Relaxed structures from a DFT study of an adatom of H on free-standing monolayer BiOCl

They can include metastable forms and reference structures, such as a clean host or a free molecule. Learned potentials proposed many of the starting structures, and made any amorphous part.

A slab (Bi50Cl50HO50, net moment 1 μB), relaxed in HSE06:
151
Lattice="19.2772 0 0 0 19.2772 0 0 0 21" pbc="T T F"
Cl 0 0 6.566
Cl 3.855 0 6.566
Cl 7.711 0 6.565
Cl 11.567 0 6.565
Cl 15.422 0 6.566
Cl 0 3.854 6.566
Cl 3.855 3.855 6.565
Cl 7.711 3.855 6.565
Cl 11.566 3.855 6.565
Cl 15.422 3.855 6.566
Cl 0 7.711 6.565
Cl 3.855 7.711 6.565
Cl 7.711 7.711 6.565
Cl 11.566 7.711 6.565
Cl 15.422 7.711 6.565
Cl 0 11.566 6.565
Cl 3.855 11.566 6.565
Cl 7.711 11.566 6.565
Cl 11.567 11.566 6.565
Cl 15.422 11.566 6.565
Cl 0 15.423 6.566
Cl 3.855 15.422 6.565
Cl 7.711 15.422 6.565
Cl 11.567 15.422 6.565
Cl 15.422 15.422 6.566
Bi 1.927 1.927 7.963
Bi 5.783 1.928 7.963
Bi 9.639 1.928 7.962
Bi 13.494 1.928 7.963
Bi 17.35 1.927 7.964
Bi 1.928 5.783 7.963
Bi 5.783 5.783 7.963
Bi 9.639 5.783 7.963
Bi 13.495 5.783 7.963
Bi 17.35 5.783 7.963
Bi 1.928 9.639 7.962
Bi 5.783 9.639 7.962
Bi 9.639 9.638 7.962
Bi 13.494 9.639 7.963
Bi 17.349 9.638 7.963
Bi 1.928 13.494 7.963
Bi 5.783 13.494 7.963
Bi 9.639 13.494 7.962
Bi 13.494 13.494 7.963
Bi 17.349 13.494 7.963
Bi 1.928 17.35 7.963
Bi 5.783 17.349 7.963
Bi 9.639 17.349 7.962
Bi 13.494 17.35 7.963
Bi 17.35 17.349 7.964
O 1.928 0 9.222
O 5.783 0 9.22
O 9.639 0 9.22
O 13.494 0 9.221
O 17.35 0 9.222
O 0 1.927 9.222
O 3.856 1.928 9.221
O 7.711 1.928 9.22
O 11.566 1.927 9.22
O 15.422 1.928 9.221
O 1.928 3.855 9.221
O 5.783 3.855 9.22
O 9.639 3.855 9.22
O 13.494 3.855 9.22
O 17.349 3.855 9.221
O 0 5.783 9.221
O 3.855 5.783 9.22
O 7.711 5.783 9.22
O 11.566 5.783 9.22
O 15.422 5.783 9.22
O 1.928 7.711 9.22
O 5.783 7.711 9.22
O 9.639 7.711 9.22
O 13.494 7.711 9.22
O 17.35 7.711 9.22
O 0 9.639 9.22
O 3.855 9.638 9.22
O 7.711 9.638 9.22
O 11.566 9.638 9.22
O 15.422 9.638 9.22
O 1.928 11.566 9.22
O 5.783 11.566 9.22
O 9.639 11.566 9.22
O 13.494 11.566 9.22
O 17.35 11.566 9.22
O 0 13.494 9.22
O 3.855 13.494 9.22
O 7.711 13.494 9.22
O 11.566 13.494 9.22
O 15.422 13.494 9.22
O 1.928 15.422 9.221
O 5.783 15.422 9.22
O 9.639 15.422 9.22
O 13.494 15.422 9.22
O 17.35 15.422 9.221
O 0 17.35 9.222
O 3.856 17.349 9.22
O 7.711 17.349 9.22
O 11.566 17.349 9.22
O 15.422 17.349 9.221
Bi 0 0 10.479
Bi 3.856 0 10.478
Bi 7.711 0 10.477
Bi 11.566 0 10.478
Bi 15.421 0 10.479
Bi 0.001 3.856 10.478
Bi 3.856 3.855 10.478
Bi 7.711 3.855 10.477
Bi 11.567 3.855 10.478
Bi 15.423 3.855 10.478
Bi 0 7.711 10.478
Bi 3.856 7.711 10.477
Bi 7.711 7.711 10.477
Bi 11.566 7.711 10.478
Bi 15.422 7.711 10.478
Bi 0 11.566 10.478
Bi 3.855 11.566 10.477
Bi 7.711 11.566 10.477
Bi 11.566 11.566 10.478
Bi 15.422 11.566 10.478
Bi 0 15.421 10.478
Bi 3.855 15.422 10.478
Bi 7.711 15.422 10.477
Bi 11.566 15.422 10.478
Bi 15.422 15.422 10.478
Cl 1.93 1.929 11.876
Cl 5.784 1.928 11.875
Cl 9.639 1.928 11.875
Cl 13.494 1.928 11.876
Cl 17.347 1.93 11.876
Cl 1.928 5.783 11.875
Cl 5.783 5.783 11.875
Cl 9.639 5.783 11.875
Cl 13.494 5.784 11.875
Cl 17.349 5.783 11.875
Cl 1.928 9.639 11.875
Cl 5.783 9.638 11.875
Cl 9.639 9.638 11.875
Cl 13.494 9.638 11.875
Cl 17.35 9.639 11.875
Cl 1.928 13.494 11.875
Cl 5.784 13.494 11.875
Cl 9.639 13.494 11.875
Cl 13.494 13.493 11.875
Cl 17.35 13.493 11.875
Cl 1.93 17.348 11.876
Cl 5.784 17.349 11.875
Cl 9.639 17.349 11.875
Cl 13.494 17.349 11.876
Cl 17.348 17.347 11.876
H 0.002 0.005 14.435

A slab (Bi50Cl50HO50, charge -1), relaxed in HSE06:
151
Lattice="19.2772 0 0 0 19.2772 0 0 0 21" pbc="T T F"
Cl 0 0 7.047
Cl 3.958 0.002 6.982
Cl 7.711 0.002 7.015
Cl 11.569 -0.002 7.016
Cl 15.32 -0.001 6.983
Cl 3.895 3.895 7.022
Cl 7.713 3.86 7.005
Cl 11.566 3.86 7.005
Cl 15.382 3.898 7.023
Cl 0.002 3.958 6.983
Cl 0.002 7.71 7.016
Cl 3.86 7.713 7.005
Cl 7.715 7.715 6.993
Cl 11.561 7.716 6.993
Cl 15.418 7.712 7.005
Cl -0.002 11.568 7.015
Cl 3.861 11.565 7.005
Cl 7.718 11.56 6.993
Cl 11.563 11.562 6.993
Cl 15.417 11.565 7.005
Cl -0.002 15.319 6.982
Cl 3.898 15.38 7.022
Cl 7.713 15.417 7.005
Cl 11.565 15.417 7.005
Cl 15.382 15.382 7.022
Bi 5.76 1.932 8.407
Bi 9.638 1.927 8.418
Bi 13.519 1.932 8.41
Bi 1.932 5.76 8.407
Bi 5.795 5.795 8.405
Bi 9.64 5.787 8.417
Bi 13.485 5.791 8.407
Bi 17.344 5.758 8.41
Bi 1.927 9.639 8.418
Bi 5.787 9.641 8.417
Bi 9.638 9.639 8.413
Bi 13.49 9.637 8.417
Bi 17.35 9.638 8.418
Bi 1.932 13.519 8.41
Bi 5.791 13.486 8.407
Bi 9.636 13.49 8.417
Bi 13.482 13.482 8.406
Bi 17.344 13.517 8.407
Bi 5.757 17.345 8.41
Bi 9.638 17.35 8.418
Bi 13.516 17.344 8.408
Bi 1.873 1.874 8.51
Bi 17.407 1.869 8.513
Bi 1.869 17.408 8.511
Bi 17.402 17.404 8.509
O 2.071 0.001 9.652
O 5.775 0 9.664
O 9.639 0 9.673
O 13.503 0 9.665
O 17.206 -0.002 9.653
O 7.71 1.93 9.672
O 11.568 1.929 9.673
O 3.883 1.964 9.719
O 15.395 1.964 9.721
O 0.001 2.071 9.653
O 1.964 3.884 9.719
O 5.795 3.88 9.678
O 9.639 3.854 9.666
O 13.483 3.88 9.68
O 17.314 3.883 9.721
O 0.001 5.775 9.665
O 3.881 5.795 9.678
O 7.722 5.792 9.672
O 11.555 5.792 9.673
O 15.397 5.794 9.68
O 1.93 7.71 9.672
O 5.792 7.721 9.672
O 9.638 7.716 9.668
O 13.485 7.722 9.673
O 17.348 7.709 9.673
O 0 9.639 9.672
O 3.854 9.639 9.666
O 7.716 9.638 9.668
O 11.561 9.639 9.668
O 15.423 9.638 9.666
O 1.93 11.568 9.673
O 5.792 11.555 9.672
O 9.639 11.561 9.668
O 13.485 11.555 9.672
O 17.348 11.567 9.672
O 0 13.503 9.664
O 3.88 13.483 9.68
O 7.722 13.485 9.673
O 11.556 13.485 9.672
O 15.397 13.482 9.678
O 1.964 15.394 9.719
O 5.794 15.397 9.68
O 9.638 15.423 9.666
O 13.482 15.397 9.679
O 17.313 15.394 9.719
O -0.002 17.205 9.651
O 3.883 17.313 9.719
O 7.709 17.348 9.673
O 11.567 17.348 9.673
O 15.394 17.313 9.719
Bi 3.869 0.003 10.899
Bi 7.708 0 10.926
Bi 11.568 0 10.927
Bi 11.562 3.849 10.931
Bi 0.003 3.869 10.899
Bi 3.897 3.897 10.927
Bi 7.716 3.85 10.929
Bi 15.383 3.893 10.928
Bi 0 7.708 10.926
Bi 3.85 7.716 10.929
Bi 7.713 7.713 10.928
Bi 11.566 7.711 10.928
Bi 15.428 7.715 10.931
Bi 0 11.569 10.926
Bi 3.85 11.562 10.931
Bi 7.711 11.566 10.929
Bi 11.564 11.564 10.928
Bi 15.427 11.561 10.929
Bi 3.892 15.384 10.927
Bi 7.715 15.428 10.931
Bi 11.561 15.426 10.929
Bi 15.38 15.38 10.927
Bi 19.274 15.409 10.899
Bi 15.408 19.273 10.9
Bi -0.002 0 12.211
Cl 9.64 1.923 12.339
Cl 9.638 5.789 12.345
Cl 1.923 9.639 12.339
Cl 5.789 9.637 12.345
Cl 9.639 9.638 12.345
Cl 13.489 9.64 12.345
Cl 17.354 9.638 12.339
Cl 9.64 13.488 12.345
Cl 9.638 17.354 12.339
Cl 5.841 1.953 12.358
Cl 13.434 1.956 12.358
Cl 1.954 5.842 12.358
Cl 5.804 5.804 12.351
Cl 13.469 5.808 12.351
Cl 17.322 5.843 12.358
Cl 1.956 13.433 12.357
Cl 17.324 13.437 12.358
Cl 5.809 13.468 12.351
Cl 13.474 13.473 12.351
Cl 5.844 17.322 12.357
Cl 13.437 17.324 12.358
Cl 1.935 1.933 12.517
Cl 17.344 1.935 12.519
Cl 1.935 17.344 12.514
Cl 17.342 17.341 12.518
H 0.003 -0.002 14.018

A slab (Bi50Cl50HO50, charge -1), relaxed in HSE06:
151
Lattice="19.2772 0 0 0 19.2772 0 0 0 21" pbc="T T F"
Cl 0 -0.001 7.041
Cl 3.957 0.001 6.984
Cl 7.711 0 7.017
Cl 11.567 0 7.017
Cl 15.319 0.001 6.982
Cl 3.894 3.891 7.022
Cl 7.713 3.862 7.005
Cl 11.565 3.862 7.005
Cl 15.384 3.893 7.021
Cl 0.001 3.957 6.982
Cl 0.001 7.709 7.017
Cl 3.863 7.712 7.005
Cl 7.715 7.716 6.991
Cl 11.562 7.716 6.991
Cl 15.417 7.712 7.005
Cl 0.001 11.568 7.016
Cl 3.862 11.566 7.004
Cl 7.715 11.562 6.992
Cl 11.562 11.561 6.991
Cl 15.417 11.565 7.004
Cl 0 15.322 6.984
Cl 3.893 15.386 7.023
Cl 7.712 15.415 7.005
Cl 11.566 15.415 7.005
Cl 15.385 15.383 7.022
Bi 5.757 1.932 8.409
Bi 9.639 1.926 8.416
Bi 13.52 1.932 8.409
Bi 1.931 5.757 8.409
Bi 5.794 5.794 8.404
Bi 9.639 5.787 8.415
Bi 13.484 5.794 8.404
Bi 17.345 5.758 8.409
Bi 1.926 9.639 8.416
Bi 5.787 9.639 8.415
Bi 9.638 9.639 8.411
Bi 13.49 9.639 8.415
Bi 17.35 9.639 8.416
Bi 1.931 13.52 8.409
Bi 5.794 13.484 8.405
Bi 9.639 13.491 8.415
Bi 13.484 13.484 8.405
Bi 17.345 13.52 8.41
Bi 5.757 17.346 8.41
Bi 13.52 17.346 8.409
Bi 9.639 17.351 8.417
Bi 1.87 1.87 8.514
Bi 17.407 1.87 8.512
Bi 1.868 17.408 8.517
Bi 17.408 17.407 8.515
O 2.07 0.001 9.659
O 5.775 0 9.667
O 9.639 0 9.671
O 13.504 0 9.667
O 17.206 0.001 9.654
O 7.711 1.929 9.672
O 11.567 1.929 9.672
O 3.885 1.962 9.721
O 15.394 1.963 9.721
O 0 2.072 9.653
O 1.963 3.883 9.72
O 5.795 3.88 9.678
O 9.639 3.855 9.665
O 13.483 3.88 9.678
O 17.315 3.884 9.72
O 0.001 5.774 9.666
O 3.881 5.794 9.677
O 7.722 5.792 9.671
O 11.556 5.793 9.671
O 15.398 5.794 9.677
O 1.93 7.71 9.671
O 5.792 7.722 9.67
O 9.639 7.717 9.666
O 13.486 7.722 9.671
O 17.349 7.71 9.672
O 0.001 9.638 9.671
O 3.855 9.639 9.665
O 7.716 9.639 9.666
O 11.561 9.639 9.666
O 15.424 9.639 9.665
O 1.93 11.567 9.671
O 5.792 11.556 9.671
O 9.639 11.561 9.666
O 13.486 11.555 9.671
O 17.349 11.567 9.672
O 0.001 13.503 9.667
O 3.88 13.484 9.678
O 7.722 13.485 9.671
O 11.556 13.485 9.671
O 15.398 13.483 9.678
O 1.963 15.394 9.721
O 5.794 15.397 9.678
O 9.639 15.423 9.665
O 13.484 15.397 9.678
O 17.315 15.394 9.721
O 0 17.207 9.659
O 3.884 17.316 9.721
O 7.711 17.348 9.672
O 11.568 17.348 9.672
O 15.394 17.315 9.721
Bi 3.87 0 10.903
Bi 7.708 0 10.925
Bi 11.57 0 10.926
Bi 15.409 0 10.903
Bi 7.717 3.849 10.929
Bi 11.562 3.85 10.929
Bi 0.001 3.869 10.902
Bi 3.897 3.897 10.927
Bi 15.381 3.897 10.927
Bi 0 7.708 10.925
Bi 3.849 7.716 10.928
Bi 7.712 7.712 10.926
Bi 11.565 7.712 10.926
Bi 15.428 7.717 10.929
Bi 0 11.569 10.925
Bi 3.85 11.561 10.928
Bi 7.712 11.566 10.926
Bi 11.565 11.566 10.926
Bi 15.427 11.561 10.929
Bi 0 15.407 10.903
Bi 3.896 15.381 10.928
Bi 7.716 15.428 10.929
Bi 11.561 15.428 10.929
Bi 15.381 15.381 10.928
Bi 0.002 0.001 12.212
Cl 9.638 1.926 12.337
Cl 5.804 5.805 12.35
Cl 9.638 5.789 12.343
Cl 13.473 5.805 12.35
Cl 1.926 9.639 12.337
Cl 5.787 9.639 12.342
Cl 9.637 9.639 12.342
Cl 13.489 9.639 12.343
Cl 17.353 9.638 12.337
Cl 9.638 13.489 12.343
Cl 9.638 17.351 12.337
Cl 5.844 1.955 12.358
Cl 13.432 1.955 12.358
Cl 1.956 5.844 12.357
Cl 17.321 5.843 12.358
Cl 1.954 13.435 12.358
Cl 17.323 13.434 12.358
Cl 5.804 13.473 12.35
Cl 13.473 13.472 12.35
Cl 5.843 17.323 12.358
Cl 13.433 17.323 12.358
Cl 1.93 1.936 12.52
Cl 17.346 1.931 12.522
Cl 1.934 17.342 12.517
Cl 17.343 17.347 12.518
H 0.003 19.274 14.018

A slab (Bi50Cl50HO50, charge -2, net moment 1 μB), relaxed in HSE06:
151
Lattice="19.2772 0 0 0 19.2772 0 0 0 21" pbc="T T F"
Cl 0.001 0.002 7.04
Cl 3.958 0.001 6.978
Cl 7.711 0 7.009
Cl 11.566 0 7.009
Cl 15.32 0.001 6.977
Cl 3.895 3.895 7.016
Cl 7.713 3.861 6.999
Cl 11.564 3.862 6.998
Cl 15.383 3.895 7.016
Cl 0.001 3.959 6.978
Cl 0 7.711 7.01
Cl 3.861 7.712 6.999
Cl 7.716 7.715 6.987
Cl 11.561 7.715 6.986
Cl 15.416 7.713 6.998
Cl 0 11.566 7.009
Cl 3.862 11.564 6.998
Cl 7.716 11.561 6.986
Cl 11.561 11.561 6.986
Cl 15.415 11.564 6.998
Cl 0.001 15.32 6.977
Cl 3.896 15.382 7.015
Cl 7.712 15.415 6.998
Cl 11.563 15.415 6.998
Cl 15.382 15.382 7.015
Bi 5.759 1.933 8.417
Bi 9.639 1.926 8.426
Bi 13.518 1.933 8.417
Bi 1.932 5.759 8.417
Bi 5.793 5.793 8.415
Bi 9.638 5.786 8.425
Bi 13.483 5.794 8.414
Bi 17.344 5.759 8.417
Bi 1.926 9.639 8.426
Bi 5.786 9.638 8.425
Bi 9.638 9.638 8.421
Bi 13.491 9.638 8.425
Bi 17.351 9.639 8.426
Bi 1.933 13.518 8.416
Bi 5.794 13.483 8.414
Bi 9.639 13.491 8.425
Bi 13.483 13.483 8.414
Bi 17.344 13.519 8.416
Bi 5.759 17.344 8.416
Bi 13.519 17.344 8.416
Bi 9.639 17.351 8.426
Bi 1.87 1.871 8.521
Bi 17.406 1.871 8.52
Bi 1.87 17.406 8.521
Bi 17.407 17.407 8.521
O 2.069 0 9.662
O 5.774 0 9.671
O 9.639 -0.001 9.679
O 13.504 0 9.67
O 17.209 0 9.662
O 7.71 1.929 9.68
O 11.568 1.929 9.68
O 3.884 1.963 9.726
O 15.394 1.963 9.726
O 0 2.069 9.662
O 1.963 3.884 9.726
O 5.794 3.88 9.686
O 9.639 3.855 9.673
O 13.484 3.88 9.685
O 17.314 3.884 9.726
O 0 5.774 9.672
O 3.88 5.793 9.686
O 7.721 5.791 9.679
O 11.556 5.791 9.679
O 15.397 5.794 9.685
O 1.929 7.71 9.68
O 5.791 7.721 9.679
O 9.638 7.716 9.675
O 13.486 7.721 9.679
O 17.348 7.71 9.68
O 0 9.639 9.679
O 3.855 9.638 9.673
O 7.716 9.638 9.675
O 11.561 9.638 9.675
O 15.422 9.639 9.673
O 1.929 11.568 9.679
O 5.791 11.556 9.679
O 9.638 11.561 9.674
O 13.486 11.556 9.679
O 17.347 11.568 9.679
O 0 13.503 9.67
O 3.88 13.483 9.685
O 7.721 13.485 9.679
O 11.556 13.485 9.679
O 15.397 13.483 9.684
O 1.963 15.393 9.725
O 5.794 15.397 9.685
O 9.639 15.422 9.673
O 13.483 15.397 9.684
O 17.314 15.393 9.725
O 0 17.209 9.663
O 3.884 17.314 9.726
O 7.71 17.347 9.679
O 11.568 17.347 9.679
O 15.393 17.314 9.725
Bi 3.871 -0.001 10.904
Bi 7.708 0 10.93
Bi 11.571 0 10.93
Bi 15.408 -0.001 10.903
Bi 7.716 3.85 10.934
Bi 11.561 3.85 10.934
Bi -0.001 3.87 10.904
Bi 3.896 3.896 10.931
Bi 15.381 3.896 10.931
Bi 0 7.708 10.93
Bi 3.85 7.716 10.934
Bi 7.712 7.712 10.932
Bi 11.565 7.712 10.931
Bi 15.427 7.717 10.934
Bi 0 11.571 10.929
Bi 3.85 11.561 10.933
Bi 7.712 11.565 10.931
Bi 11.565 11.565 10.931
Bi 15.427 11.561 10.933
Bi 0 15.407 10.903
Bi 3.896 15.381 10.93
Bi 7.717 15.427 10.933
Bi 11.561 15.427 10.933
Bi 15.381 15.381 10.93
Bi 0.001 0.002 12.212
Cl 9.639 1.924 12.358
Cl 5.841 1.953 12.381
Cl 13.439 1.953 12.38
Cl 1.954 5.841 12.381
Cl 5.804 5.804 12.372
Cl 9.638 5.788 12.366
Cl 13.473 5.804 12.372
Cl 17.323 5.843 12.381
Cl 1.925 9.639 12.358
Cl 5.788 9.638 12.366
Cl 9.638 9.638 12.365
Cl 13.488 9.638 12.366
Cl 17.353 9.64 12.359
Cl 1.953 13.439 12.38
Cl 17.324 13.439 12.38
Cl 5.804 13.473 12.372
Cl 9.638 13.488 12.365
Cl 13.473 13.473 12.372
Cl 5.841 17.324 12.38
Cl 13.437 17.324 12.381
Cl 9.638 17.352 12.358
Cl 1.929 1.929 12.544
Cl 17.351 1.933 12.543
Cl 1.931 17.35 12.539
Cl 17.347 17.349 12.537
H -0.002 19.273 14.023

A slab (Bi50Cl50HO50, charge -2, net moment 1 μB), relaxed in HSE06:
151
Lattice="19.2772 0 0 0 19.2772 0 0 0 21" pbc="T T F"
Cl 11.54 3.851 6.844
Cl 7.705 7.703 6.837
Cl 11.549 7.727 6.83
Cl 15.425 7.738 6.843
Cl 3.853 11.539 6.843
Cl 7.729 11.549 6.83
Cl 11.573 11.573 6.838
Cl 7.738 15.426 6.844
Cl 0 -0.001 6.934
Cl 3.946 0.005 6.854
Cl 7.711 0.004 6.884
Cl 7.695 3.849 6.868
Cl 0.006 3.945 6.853
Cl 3.878 3.876 6.904
Cl 15.375 3.901 6.882
Cl 0.005 7.712 6.882
Cl 3.851 7.695 6.867
Cl 15.426 11.582 6.868
Cl 19.272 11.565 6.882
Cl 19.271 15.332 6.854
Cl 3.902 15.376 6.882
Cl 11.582 15.427 6.869
Cl 15.399 15.4 6.905
Cl 11.566 19.272 6.884
Cl 15.332 19.271 6.854
Bi 5.739 1.913 8.314
Bi 9.63 1.92 8.292
Bi 13.51 1.949 8.303
Bi 1.912 5.738 8.313
Bi 5.777 5.777 8.289
Bi 9.63 5.784 8.276
Bi 13.486 5.79 8.272
Bi 17.327 5.766 8.302
Bi 1.921 9.629 8.29
Bi 5.786 9.63 8.275
Bi 9.639 9.638 8.263
Bi 13.492 9.647 8.276
Bi 17.356 9.647 8.29
Bi 1.95 13.509 8.303
Bi 5.79 13.485 8.272
Bi 9.647 13.492 8.277
Bi 13.5 13.499 8.289
Bi 17.365 13.537 8.314
Bi 5.767 17.326 8.303
Bi 9.647 17.355 8.292
Bi 13.539 17.364 8.315
Bi 1.865 1.865 8.416
Bi 17.397 1.88 8.399
Bi 1.88 17.396 8.4
Bi 17.413 17.411 8.417
O 17.195 0.016 9.533
O 11.559 1.922 9.546
O 19.261 2.082 9.534
O 9.631 3.854 9.527
O 13.432 3.887 9.515
O 7.716 5.787 9.538
O 11.542 5.807 9.529
O 15.389 5.845 9.514
O 5.788 7.716 9.537
O 9.631 7.718 9.518
O 13.469 7.735 9.529
O 17.354 7.719 9.545
O 0 9.638 9.549
O 3.855 9.631 9.526
O 7.719 9.63 9.518
O 11.558 9.646 9.518
O 15.422 9.645 9.526
O 5.808 11.541 9.529
O 1.923 11.557 9.545
O 9.647 11.558 9.518
O 13.489 11.56 9.537
O 3.888 13.43 9.514
O 7.736 13.469 9.53
O 11.561 13.489 9.538
O 5.845 15.389 9.515
O 9.646 15.422 9.528
O 0.017 17.194 9.536
O 7.719 17.354 9.546
O 2.082 19.261 9.533
O 9.639 -0.001 9.552
O 13.516 0.008 9.568
O 7.706 1.922 9.554
O 3.874 1.955 9.63
O 15.38 1.98 9.616
O 1.955 3.875 9.629
O 5.787 3.872 9.567
O 17.297 3.897 9.615
O 3.873 5.787 9.566
O 19.269 5.763 9.566
O 1.924 7.706 9.553
O 17.353 11.57 9.553
O 0.009 13.512 9.566
O 15.404 13.49 9.567
O 1.981 15.378 9.616
O 13.491 15.404 9.568
O 17.323 15.401 9.63
O 3.897 17.296 9.617
O 15.403 17.322 9.63
O 11.572 17.354 9.555
O 5.761 19.268 9.568
Bi 11.57 0.005 10.808
Bi 15.438 0.027 10.812
Bi 7.713 3.848 10.802
Bi 19.248 3.838 10.813
Bi 3.882 3.883 10.83
Bi 11.562 3.863 10.784
Bi 3.848 7.714 10.801
Bi 7.712 7.712 10.785
Bi 11.559 7.718 10.782
Bi 15.413 7.715 10.783
Bi 19.271 7.706 10.806
Bi 0.006 11.569 10.806
Bi 3.863 11.561 10.783
Bi 7.718 11.558 10.783
Bi 11.565 11.565 10.785
Bi 15.43 11.562 10.801
Bi 0.028 15.437 10.814
Bi 7.714 15.413 10.784
Bi 11.564 15.429 10.803
Bi 15.396 15.394 10.831
Bi 3.839 19.249 10.812
Bi 7.707 19.271 10.808
Bi 15.401 3.876 10.862
Bi 3.875 15.4 10.862
Cl 9.63 1.925 12.224
Cl 13.397 1.987 12.238
Cl 5.811 5.811 12.238
Cl 9.625 5.802 12.221
Cl 13.426 5.851 12.234
Cl 17.291 5.884 12.238
Cl 1.926 9.63 12.223
Cl 5.803 9.624 12.221
Cl 9.639 9.638 12.218
Cl 17.351 9.647 12.223
Cl 13.474 9.652 12.221
Cl 1.987 13.391 12.238
Cl 5.852 13.425 12.234
Cl 9.653 13.474 12.221
Cl 13.466 13.466 12.239
Cl 5.88 17.29 12.239
Cl 9.647 17.352 12.225
Cl 5.851 1.953 12.259
Cl 1.954 5.853 12.258
Cl 17.324 13.423 12.258
Cl 13.426 17.324 12.259
Bi 0.004 0.002 12.358
Cl 1.97 1.982 12.449
Cl 16.999 2.285 12.445
Cl 2.276 16.986 12.446
Cl 17.312 17.3 12.445
H 0.001 0.001 14.17

A slab (Bi50Cl50HO50, charge +1), relaxed in r2SCAN+rVV10:
151
Lattice="19.2536 0 0 0 19.2536 0 0 0 21" pbc="T T F"
Cl 3.835 0.001 7.385
Cl 7.702 -0.001 7.379
Cl 11.568 0.001 7.385
Cl 3.832 3.851 7.39
Cl 7.701 3.853 7.382
Cl 11.571 3.851 7.39
Cl 15.405 3.851 7.404
Cl 19.251 3.85 7.404
Cl 3.837 7.697 7.39
Cl 7.701 7.703 7.391
Cl 11.566 7.697 7.39
Cl 15.415 7.681 7.409
Cl 19.242 7.681 7.409
Cl 3.839 11.549 7.395
Cl 7.701 11.546 7.391
Cl 11.564 11.549 7.395
Cl 15.414 11.556 7.405
Cl 19.243 11.556 7.405
Cl 3.839 15.399 7.384
Cl 7.702 15.395 7.384
Cl 11.564 15.399 7.384
Cl 15.412 15.412 7.403
Cl 19.244 15.412 7.403
Cl 0.004 19.251 7.402
Cl 15.398 19.251 7.402
Bi 13.474 1.929 8.75
Bi 1.947 17.305 8.74
Bi 13.456 17.305 8.74
Bi 1.929 1.929 8.75
Bi 5.781 1.926 8.751
Bi 9.622 1.926 8.751
Bi 17.328 1.922 8.78
Bi 1.944 5.795 8.754
Bi 5.78 5.78 8.762
Bi 9.622 5.78 8.762
Bi 13.459 5.795 8.754
Bi 17.328 5.764 8.778
Bi 1.923 9.629 8.775
Bi 5.777 9.627 8.767
Bi 9.626 9.627 8.767
Bi 13.48 9.629 8.775
Bi 17.328 9.626 8.779
Bi 1.929 13.466 8.768
Bi 5.778 13.47 8.764
Bi 9.625 13.47 8.764
Bi 13.474 13.466 8.768
Bi 17.328 13.48 8.778
Bi 5.782 17.321 8.754
Bi 9.621 17.321 8.754
Bi 17.329 17.334 8.772
O 5.78 -0.001 10.018
O 9.623 -0.001 10.018
O 3.852 1.927 10.022
O 7.702 1.925 10.02
O 11.551 1.927 10.022
O 5.78 3.849 10.024
O 9.623 3.849 10.024
O 1.922 3.855 10.037
O 13.482 3.855 10.037
O 0.007 5.76 10.049
O 3.852 5.775 10.03
O 7.701 5.778 10.029
O 11.551 5.775 10.03
O 15.396 5.76 10.05
O 1.92 7.699 10.039
O 5.774 7.701 10.034
O 9.629 7.701 10.034
O 13.483 7.699 10.039
O 17.328 7.689 10.047
O 3.847 9.625 10.038
O 7.702 9.625 10.033
O 11.556 9.625 10.037
O 15.408 9.624 10.049
O 19.249 9.624 10.049
O 5.774 11.549 10.036
O 9.629 11.549 10.036
O 1.92 11.551 10.042
O 13.483 11.551 10.042
O 17.328 11.555 10.045
O 0 13.484 10.049
O 3.85 13.475 10.033
O 7.702 13.471 10.031
O 11.553 13.475 10.033
O 15.403 13.484 10.049
O 1.922 15.4 10.035
O 5.778 15.399 10.026
O 9.625 15.399 10.026
O 13.481 15.4 10.035
O 0.011 17.332 10.036
O 3.856 17.321 10.021
O 7.702 17.325 10.023
O 11.547 17.321 10.021
O 15.392 17.332 10.036
O 1.936 19.245 10.017
O 13.467 19.245 10.017
O 17.328 0.011 10.065
O -0.001 1.923 10.051
O 15.404 1.923 10.051
O 17.328 3.824 10.071
O 17.328 15.422 10.055
Bi 0.074 19.215 11.25
Bi 15.329 19.215 11.249
Bi 3.874 0 11.293
Bi 11.529 0 11.293
Bi 3.872 3.844 11.3
Bi 7.702 3.85 11.292
Bi 11.531 3.844 11.3
Bi 0.058 3.893 11.272
Bi 15.345 3.893 11.272
Bi -0.001 7.712 11.317
Bi 3.855 7.701 11.301
Bi 7.701 7.702 11.302
Bi 11.548 7.701 11.301
Bi 15.404 7.712 11.317
Bi 7.702 11.55 11.304
Bi -0.001 11.551 11.315
Bi 3.854 11.55 11.305
Bi 11.549 11.551 11.305
Bi 15.404 11.551 11.315
Bi 0.017 15.383 11.302
Bi 3.861 15.401 11.296
Bi 7.702 15.398 11.295
Bi 11.542 15.401 11.296
Bi 15.386 15.383 11.302
Bi 7.702 19.251 11.287
Cl 1.953 1.915 12.682
Cl 5.774 1.921 12.669
Cl 9.629 1.922 12.669
Cl 13.45 1.915 12.682
Cl 1.913 5.751 12.682
Cl 5.775 5.768 12.674
Cl 9.628 5.768 12.674
Cl 13.49 5.751 12.682
Cl 17.329 5.759 12.702
Cl 1.918 9.621 12.684
Cl 5.773 9.623 12.676
Cl 9.63 9.623 12.676
Cl 13.485 9.621 12.684
Cl 17.328 9.618 12.691
Cl 1.917 13.489 12.681
Cl 5.775 13.479 12.674
Cl 9.628 13.479 12.674
Cl 13.485 13.489 12.681
Cl 17.328 13.488 12.689
Cl 1.931 17.345 12.677
Cl 5.776 17.332 12.668
Cl 9.627 17.332 12.668
Cl 13.472 17.345 12.677
Cl 17.328 17.43 12.801
Cl 17.328 1.546 13.534
H 17.328 0.229 13.621
